At the r²SCAN level, intermetallic Mg5Ag4Zn (P4/mmm) (remark: metallic, and in good metals electrons carry most of the heat) shows a bulk modulus divided by modulus of rigidity of 2.06, a longitudinal elastic wave velocity (v_l) of 4.42 km s⁻¹, a shear wave velocity of 2.40 km s⁻¹, a v_m of 2.68 km s⁻¹, a Debye temperature θ_D of 305 K and a κ_min of 0.75 W/(m·K). According to r²SCAN, the lanthanum iridium gallium germanide LaIr2GaGe (P4/nmm) (remark: metallic, and in good metals electrons carry most of the heat) has a bulk modulus divided by modulus of rigidity of 3.26, a longitudinal elastic wave velocity (v_l) of 4.30 km s⁻¹, a shear wave velocity of 2.00 km s⁻¹, a v_m of 2.26 km s⁻¹, a Debye temperature θ_D of 253 K and a κ_min of 0.66 W/(m·K).